We ran r²SCAN on GaMoHf2 [P4/mmm, tetragonal] and found that its spectral reflectance R(λ) at 450 nm is 50 %, its spectral reflectance R(λ) at 550 nm is 52 %, its spectral reflectance R(λ) at 633 nm is 53 % and its spectral reflectance R(λ) at 650 nm is 53 %.